- L12 Mg₃In (space group Pm-3m): r²SCAN ε″ (interband, 3 eV) 6.2, ε″ (interband, 5 eV) 1.0